Calculated properties

We ran rev-vdW-DF2 on a single ZrS2 sheet on a polar monolayer In2Te3 substrate of the α-In2Se3 structure type ((2×2)/(√3×√3)R30° supercell, polar layer strained to match, polarization pointing away from ZrS2 on its octahedral side) (remark: not checked against measurements; sensitive to the choice of valence shells) and found that its interlayer binding energy is 15.67 meV/Å² and its interlayer spacing between the facing atomic planes is 3.290 Å.

We ran r2SCAN on the complex formed by a strontium-on-hafnium substitution and lithium in an interstitial position (Sr_Hf–Li_i) in monoclinic hafnium dioxide (spin-polarized, total moment 1 μB at charge state 0 and 0 μB at charge state -1, not the lowest-energy structure but a metastable one at charge state -1) (remark: one charge is never the lowest (negative U); such values missed their lab check) and found that its effective phonon energy (charge 0, along the 0/-1 configuration coordinate) is 19 meV, its relaxation energy (charge -1, from the geometry of charge 0) is 1.44 eV, its Huang Rhys factor (charge -1, from the geometry of charge 0) is 55, its effective phonon energy (charge -1, along the 0/-1 configuration coordinate) is 22 meV and its emission width at 0 K (electron capture at charge 0) is 0.53 eV.

When a dangling bond of O3≡Si• type near the SiO2/Si0.5Ge0.5(001) interface (Si0.5Ge0.5 strained to Si) (3.6 Å into the amorphous SiO2 from interface 2, total charge 0, reaction: Si• + NH3 → Si-NH2 + H) is calculated with HISS (remark: one path at one site in one model; the bonds that change differ from those named; an end point may not be fully relaxed; more than one step, with one saddle converged; not checked against measurements), the energy of the transition state relative to the neutral dangling bond alone and NH3 in the gas is 0.20 eV.

We ran HSE06 + one-dimensional multiphonon theory on N on O's site next to a vacancy of Zn in InGaZnO4 [P2/m] (with its cations ordered, on the O site with 2 Ga + 2 Zn neighbours at a mean 1.99 Å, net spin 1 μB at charge +2 and 2 μB at charge +1, in a metastable form at charge +2) (remark: the same atoms are lower as another defect; the carrier changes its orbital on the way; from an extrapolated curve; such values missed their lab check badly, and real capture can be far faster) and found that its direct multiphonon capture cross-section at 300 K (hole capture at charge +1) is 1.1e-18 cm², its direct multiphonon capture cross-section at 150 K (hole capture at charge +1) is 9.6e-20 cm², its direct multiphonon capture cross-section at 450 K (hole capture at charge +1) is 3.2e-18 cm², its direct multiphonon capture coefficient at 300 K (hole capture at charge +1) is 9e-12 cm³/s and its activation energy of the capture cross-section near 300 K (hole capture at charge +1) is 0.08 eV.

When the reaction O-AlMeCl* + H2O2 → O-AlCl(OOH)* + CH4 (co-reactant's ligand exchange; following O-H* + AlMe2Cl → O-AlMeCl* + CH4; the grafted Al is bonded to one O and one OH of the surface) on α-cristobalite SiO2(101) with 4.9 single silanols per nm² (1.63 nm² cell) is calculated with HSE06-D3(BJ)//r²SCAN+rVV10 with a ωB97M-V cluster correction (remark: not checked against measurements), the adsorption energy before reaction (negative if bound) is -0.81 eV, the reaction energy (from the separated reactants to the separated products) is -1.45 eV, the reaction energy (from the separated reactants to the adsorbed products, before desorption) is -1.65 eV and the desorption energy of the gaseous product is 0.20 eV.

We ran r²SCAN+rVV10 on Ga,P-codoped polar orthorhombic Hf0.5Zr0.5O2 (Pca2₁) with 3.12% Ga and 3.12% P on the cation sites (fully relaxed, one Hf15Zr15GaPO64 special quasirandom structure (SQS), single-domain, x_1 along the long axis and x_3 along P, with P referenced to fluorite) (remark: not checked against measurements) and found that its elastic constant C11 is 327 GPa, its elastic constant C22 is 364 GPa, its elastic constant C33 is 369 GPa, its elastic constant C23 is 130 GPa, its elastic constant C13 is 107 GPa and its elastic constant C12 is 126 GPa.

When the etch step *Ru + *O → RuO(g) (the Ru is an adatom, and takes O from the terrace) on Ru(10-10) with 1.1 O per nm² on its terrace (0.92 nm² cell) is calculated with r²SCAN+rVV10 (remark: not checked against measurements; its electronic state is in doubt; r2SCAN+rVV10's magnetism here may be an artefact; the open-shell product is less sure), the reaction energy (to the separated products) is 6.18 eV.

When the etch step SF4(g) → F (on 1 Ni) + SF3 (on 2 Ni and 1 O), with the surface's Ni-O parted (SF4 breaking its S-F bond) on bare NiO(100) (1.38 nm² cell) is calculated with RPBE//r²SCAN+rVV10 (remark: not checked against measurements; no Hubbard U; the path starts from an adduct; the saddle covers only a later part of the step; the saddle covers only part of the step), the reverse barrier is 0.33 eV.

We ran r²SCAN+rVV10 on a bilayer of WSiGeN4 (N-Ge-N-W-N-Si-N from the bottom) on WSi2N4 in AbBcBbA AbBcBbA stacking (site letters run upward, cations lowercase and anions uppercase, layers constrained to equal in-plane lattice constants) (remark: not checked against measurements) and found that its energy relative to AbBcBbA BcCaCcB stacking is 70.88 meV per unit cell, its interlayer spacing between the facing atomic planes is 3.450 Å and its electrostatic potential step (vacuum above minus below) is 543.6 mV.

When an O atom (bonded to 3 Ga; 3.05 Å from the defect) at an O vacancy (charge 0; the missing O was bonded to 3 Ga; nearest metals Ga at 1.6 Å, Ga at 1.7 Å, Ga at 2.3 Å, Ga at 3.2 Å and Ga at 3.3 Å) in amorphous Ga-Zn oxide (Ga:Zn = 5:1) is calculated with HSE06 on r²SCAN geometries (remark: such values missed their lab check; a learned potential made the glass; includes a lasting rearrangement of the glass), the quadrupole coupling C_Q of ¹⁷O is 6.22 MHz.

When one impact of a neutral 25 eV Ar atom on (2×1) O overlayer of 0.5 ML coverage on Mo(110), O in threefold hollows (0° incidence, aimed 0.1 Å from the midpoint of the widest opening between the uppermost atoms, line of flight 1.57 Å from a Mo atom lying 0.1 Å beneath the top and 1.60 Å from another Mo atom lying 0.1 Å beneath the top, T_slab = 0 K, depths below the topmost host atom (negative above)) is calculated with r²SCAN molecular dynamics (remark: one trajectory, not a mean), the kinetic energy of the projectile (at 1.2 fs) is 25.03 eV, the kinetic energy of the projectile (at 7.1 fs) is 24.96 eV, the kinetic energy of the projectile (at 13 fs) is 24.56 eV, the kinetic energy of the projectile (at 19.1 fs) is 23.03 eV, the kinetic energy of the projectile (at 25.4 fs) is 18.22 eV and the kinetic energy of the projectile (at 31.5 fs) is 9.59 eV.

When the reaction Si-C + HBr → Si-Br + H-C of one molecule with one Si-C bond in a-SiOCN (11 at.% H, Si40O40N18C10H14 supercell) (for one 1.98 Å Si–C bond giving a low transition state and a low product, where the attacked Si has 2 O, 1 N and 1 C nearest neighbours and the leaving C has 2 H and 2 Si at 97°, 109° and 140° to the bond) is calculated with r²SCAN+rVV10 (remark: this method missed its lab check on reaction energies; the glass is a bond-switching model), the reaction energy (from the free gas and the empty glass, negative if favourable) is -2.68 eV.